Calculated properties

clean AlN(10-10) surface, Cl atom (in Cl4Si2; bonded to Si, and to Al of the surface; one of 2 alike) of reacted Si2Cl6 (split into Cl4Si2 (on Al and N) and 2 × Cl (on Al)), at a coverage of 1.08/nm²; PBEsol ΔSCF on r²SCAN+rVV10 geometries (remark: its lab check passed, but had no case like this; other products may be lower); core-level Cl 2p3/2 binding energy (from the vacuum level of the adsorbate-free surface, calibrated to one measured line): 205.48 eV